At the hybrid DFT (HSE06) level, monoclinic hafnium tantalum titanium oxide (HfTa₂TiO₈) (space group P2/m) (under an applied pressure of 2.5 GPa) shows a net moment of 0.17 μB/atom.